Ta-doped rutile GeO2 (P42/mnm) with 6.25% of the Ge sites substituted (2.2×10²¹ cm⁻³) (periodic array of neutral dopants, at the undoped r2SCAN lattice, no spin-orbit coupling) was studied in r2SCAN (remark: not checked against measurements; dopant states pin the Fermi level, so the carrier count is an estimate), where its mean energy of the second-lowest majority-spin Ta d level in the conduction band (above the valence band edge) equals 4.80 eV, its bottom of the second-lowest majority-spin Ta d level in the conduction band (above the valence band edge) equals 4.35 eV, its top of the second-lowest majority-spin Ta d level in the conduction band (above the valence band edge) equals 5.15 eV, its filling of the second-lowest majority-spin Ta d level in the conduction band equals 0.0 % and its share on Ta of the second-lowest majority-spin Ta d level in the conduction band equals 64 %.

Ta-doped rutile GeO2 (P42/mnm) with 4.17% of the Ge sites substituted (1.5×10²¹ cm⁻³) (periodic array of neutral dopants, at the undoped r2SCAN lattice, no spin-orbit coupling) was studied in LAK on r2SCAN geometries (remark: not checked against measurements), where its mean energy of the second-lowest majority-spin Ta d level in the conduction band (above the valence band edge) equals 5.16 eV, its bottom of the second-lowest majority-spin Ta d level in the conduction band (above the valence band edge) equals 4.77 eV, its top of the second-lowest majority-spin Ta d level in the conduction band (above the valence band edge) equals 5.46 eV, its filling of the second-lowest majority-spin Ta d level in the conduction band equals 0.0 % and its share on Ta of the second-lowest majority-spin Ta d level in the conduction band equals 63 %.